Compound, Space group, System, Functional, Result
La3BiSe2, P-3m1, -, DFT (PBEsol), formation energy -1.69 eV per atom
Ga5N4P, I-4m2, (001)-plane biaxial strain: -0.5%, DFT (r2SCAN), lattice constant a 3.318 Å; lattice constant c 23.37 Å; density 5.622 g/cm³; mean distance to the nearest neighbour 2.007 Å; shortest distance from P to its first shell of neighbours 2.250 Å; longest distance from P to its first shell of neighbours 2.250 Å
KLaSSe, R3m, -, DFT (PBEsol), volume 29.7 Å³ per atom
BaTi2SnO6, P4/mmm, -, DFT (PBEsol), volume 12.2 Å³ per atom
Ir4Cu5Al3, P3m1, -, SOGGA, density of states within about 0.4 eV of the Fermi level 0.551 states/eV per atom
SrMgAg2In2, P-3m1, "(0001) biaxial strain, ε∥ = +1%, ε⊥ = 0", PET-OMat-S (machine-learned potential), "energy relative to the unstrained cell 2.009 meV/atom; mean in-plane stress, positive in tension 1.230 GPa"
Co3Sn4, R-3m, -, DFT (PBEsol), elastic constant C13 101.5 GPa; elastic constant C33 170.2 GPa; elastic constant C44 48.05 GPa; largest spin moment on one atom 0.834 μB; Poisson's ratio (Hill average) 0.361; longitudinal speed of sound in a polycrystal 4.343 km/s
MoCoGe, Pnma, -, WC, density of states within about 0.4 eV of the Fermi level 0.904 states/eV per atom